Calculated properties

| compound | symmetry | case | theory | N(E) within ~0.4 eV of EF [states/eV per atom] |
|---|---|---|---|---|
| ordered Sr0.5Ca0.5Ag | No. 51 | neutral vacant calcium site, 32-atom supercell | r2SCAN+D4+SOC | 0.532 |